Simulation summary

[rVV10] indium phosphide: bulk modulus B0 = 59 GPa; vs expt.: bulk modulus = 72.3 GPa (zincblende, 300 K, derived from measured elastic stiffnesses)